DFT results

Formula & Method & Remark & Result \\
\hline
Al/Ta(110) (single adatom) & transition-state theory on PBEsol with r2SCAN+rVV10's prefactor & the same calculation in r2SCAN+rVV10 missed its lab check on barriers & per-path rate constant for hopping in the lowest-barrier direction at 25 °C 1.2e+06 s⁻¹; per-path rate constant for hopping in the lowest-barrier direction at 100 °C 2.6e+07 s⁻¹; per-path rate constant for hopping in the lowest-barrier direction at 250 °C 8.5e+08 s⁻¹; per-path rate constant for hopping in the lowest-barrier direction at 400 °C 5.9e+09 s⁻¹ \\
single Cu adatom on monolayer MoSe$_2$ & transition-state theory on PBEsol with r2SCAN+rVV10's prefactor & the same calculation in r2SCAN+rVV10 missed its lab check on barriers & per-path rate constant for hopping in the lowest-barrier direction at 25 °C 1.7e+07 s⁻¹; per-path rate constant for hopping in the lowest-barrier direction at 100 °C 2.1e+08 s⁻¹; per-path rate constant for hopping in the lowest-barrier direction at 250 °C 3.8e+09 s⁻¹; per-path rate constant for hopping in the lowest-barrier direction at 400 °C 1.9e+10 s⁻¹ \\
a single Mo adatom on V(110) & transition-state theory on RPBE with PBEsol's prefactor & the same calculation in r2SCAN+rVV10 missed its lab check on barriers; the slab's magnetism may be an artefact & per-path rate constant for hopping in the lowest-barrier direction at 25 °C 1.8e+08 s⁻¹; per-path rate constant for hopping in the lowest-barrier direction at 100 °C 1.1e+09 s⁻¹; per-path rate constant for hopping in the lowest-barrier direction at 250 °C 9.5e+09 s⁻¹; per-path rate constant for hopping in the lowest-barrier direction at 400 °C 3.1e+10 s⁻¹ \\
isolated Cu adatom on Ru(0001) whose top layer contains Pb at a fraction of 1/4 & transition-state theory on RPBE with PBEsol's prefactor & not checked against measurements; the added element's arrangement is assumed & per-path rate constant for hopping in the lowest-barrier direction at 25 °C 6700 s⁻¹; per-path rate constant for hopping in the lowest-barrier direction at 100 °C 410000 s⁻¹; per-path rate constant for hopping in the lowest-barrier direction at 250 °C 4.5e+07 s⁻¹; per-path rate constant for hopping in the lowest-barrier direction at 400 °C 6.1e+08 s⁻¹ \\
single Nb adatom on bare Ti-terminated TiN(111) & transition-state theory on RPBE with rev-vdW-DF2's prefactor & the same calculation in r2SCAN+rVV10 missed its lab check on barriers; the program warned about an electronic state; the slab's magnetism may be an artefact & per-path rate constant for hopping in the lowest-barrier direction at 25 °C 2.1e+09 s⁻¹; per-path rate constant for hopping in the lowest-barrier direction at 100 °C 8.6e+09 s⁻¹; per-path rate constant for hopping in the lowest-barrier direction at 250 °C 4.3e+10 s⁻¹; per-path rate constant for hopping in the lowest-barrier direction at 400 °C 1.1e+11 s⁻¹ \\
single W atom adsorbed on a pseudomorphic Ta single layer on W(110) & transition-state theory on PBEsol with r2SCAN+rVV10's prefactor & not checked against measurements; the added element's arrangement is assumed & per-path rate constant for hopping in the lowest-barrier direction at 25 °C 25 s⁻¹; per-path rate constant for hopping in the lowest-barrier direction at 100 °C 3800 s⁻¹; per-path rate constant for hopping in the lowest-barrier direction at 250 °C 1.2e+06 s⁻¹; per-path rate constant for hopping in the lowest-barrier direction at 400 °C 2.8e+07 s⁻¹ \\
a single As adatom on bare InAs(110) & transition-state theory on r2SCAN+rVV10 & this method missed its lab check on barriers; a lower route may have been missed; probably depends on the cell's size & per-path rate constant for hopping in the lowest-barrier direction at 25 °C 0.0012 s⁻¹; per-path rate constant for hopping in the lowest-barrier direction at 100 °C 1.6 s⁻¹; per-path rate constant for hopping in the lowest-barrier direction at 250 °C 5400 s⁻¹; per-path rate constant for hopping in the lowest-barrier direction at 400 °C 500000 s⁻¹ \\
a single Mo adatom on Cu(110) under 3% of biaxial tension & transition-state theory on r2SCAN+rVV10 & not checked against measurements; the adatom is metastable, as it's lower once it enters or rearranges the surface & per-path rate constant for hopping in the lowest-barrier direction at 25 °C 5.5e+09 s⁻¹; per-path rate constant for hopping in the lowest-barrier direction at 100 °C 1.7e+10 s⁻¹; per-path rate constant for hopping in the lowest-barrier direction at 250 °C 6.1e+10 s⁻¹ \\
Ir/Co(10$\bar{1}$0) (single adatom) & transition-state theory on r2SCAN+rVV10 with RPBE's prefactor & this method missed its lab check on barriers; the saddle is unconfirmed & per-path rate constant for hopping in the lowest-barrier direction at 25 °C 7.9e+09 s⁻¹; per-path rate constant for hopping in the lowest-barrier direction at 100 °C 2.5e+10 s⁻¹; per-path rate constant for hopping in the lowest-barrier direction at 250 °C 9e+10 s⁻¹ \\
a single Nb adatom on bare θ-TaN(0001), ending in Ta & transition-state theory on RPBE with rev-vdW-DF2's prefactor & the same calculation in r2SCAN+rVV10 missed its lab check on barriers & per-path rate constant for hopping in the lowest-barrier direction at 25 °C 1.3e+10 s⁻¹; per-path rate constant for hopping in the lowest-barrier direction at 100 °C 3.4e+10 s⁻¹ \\
a single Mo adatom on Rh(111) & transition-state theory on PBEsol & the same calculation in r2SCAN+rVV10 missed its lab check on barriers & per-path rate constant for hopping in the lowest-barrier direction at 25 °C 95000 s⁻¹; per-path rate constant for hopping in the lowest-barrier direction at 100 °C 3.1e+06 s⁻¹; per-path rate constant for hopping in the lowest-barrier direction at 250 °C 1.7e+08 s⁻¹; per-path rate constant for hopping in the lowest-barrier direction at 400 °C 1.6e+09 s⁻¹ \\
isolated Co adatom on Mo(110) whose top layer contains Si at a fraction of 1/4 & transition-state theory on PBEsol with r2SCAN+rVV10's prefactor & not checked against measurements; functionals disagree on its spin; the added element's arrangement is assumed & per-path rate constant for hopping in the lowest-barrier direction at 25 °C 0.26 s⁻¹; per-path rate constant for hopping in the lowest-barrier direction at 100 °C 120 s⁻¹; per-path rate constant for hopping in the lowest-barrier direction at 250 °C 130000 s⁻¹; per-path rate constant for hopping in the lowest-barrier direction at 400 °C 6.5e+06 s⁻¹ \\